r2SCAN meta-GGA predicts that Ga replacing Al (site 4 of 5) in trigonal Ag$_2$Cu$_5$Al$_5$ (P3m1) (Ga doping level: 20%) has a density of electronic states g(E) within roughly 0.4 eV on either side of the Fermi level of 0.286 states/eV per atom.
r2SCAN+SOC gives Ta replacing Nb in tetragonal Hf$_2$NbSb (P4/mmm) (Ta doping level: 12.5%) a density of electronic states g(E) within roughly 0.4 eV on either side of the Fermi level of 0.625 states/eV per atom.
r2SCAN meta-GGA predicts that Fe replacing Cu (site 4 of 5) in monoclinic CoCu$_7$ (P2/m) (substitution level 1/28) has a density of electronic states g(E) within roughly 0.4 eV on either side of the Fermi level of 0.415 states/eV per atom, a spin polarization around the Fermi energy of -33.17 %, a total spin magnetic moment of the cell of 10.16 μB and a highest spin moment of any atom of 3.089 μB.
rMS-RPBEl predicts that Rh replacing In in Cu3Au-type Pt$_3$In (substitution level 1/8) has a density of electronic states g(E) within roughly 0.4 eV on either side of the Fermi level of 0.842 states/eV per atom.
optB88-vdW predicts that Co replacing Ni (site 3 of 4) in tetragonal MnFe$_4$PdNi$_4$ (P4mm) (Co doping level: 25%) has a density of electronic states g(E) within roughly 0.4 eV on either side of the Fermi level of 1.064 states/eV per atom, a spin polarization around the Fermi energy of -29.74 %, a total spin magnetic moment of the cell of 17.52 μB and a highest spin moment of any atom of 3.211 μB.
HSE06 hybrid DFT predicts that Pd replacing Pt (next to 3 Al and 6 Hf) in hexagonal HfPtAl (P$\bar{6}$2m) (substitution level 1/9) has a density of electronic states g(E) within roughly 0.4 eV on either side of the Fermi level of 0.220 states/eV per atom.
DFT-LDA gives trigonal Mg$_3$LaAl$_8$ (P3m1) a density of electronic states g(E) within roughly 0.4 eV on either side of the Fermi level of 0.409 states/eV per atom.
r2SCAN meta-GGA predicts that a neutral Al-site vacancy in hexagonal Mg$_3$AlB$_8$ (P6/mmm) (periodic cell with 48 atoms) has a density of electronic states g(E) within roughly 0.4 eV on either side of the Fermi level of 0.206 states/eV per atom.
AM05 predicts that Cl replacing B in tetragonal Mg$_2$Rh$_5$GaB$_2$ (P4/mbm) (substitution level 1/8) has a density of electronic states g(E) within roughly 0.4 eV on either side of the Fermi level of 0.314 states/eV per atom.
r2SCAN meta-GGA gives a neutral Te vacancy (6-fold site) in Pd2Te3 (R-3m) (35-atom cell) a density of electronic states g(E) within roughly 0.4 eV on either side of the Fermi level of 0.542 states/eV per atom.
r2SCAN+SOC predicts that Zr4Mo4Si3Ge (Pm) has a density of electronic states g(E) within roughly 0.4 eV on either side of the Fermi level of 0.434 states/eV per atom.
r2SCAN+SOC gives Pd substituting for Au in NaAuGe (Imm2) (1 in 8) a density of electronic states g(E) within roughly 0.4 eV on either side of the Fermi level of 0.305 states/eV per atom.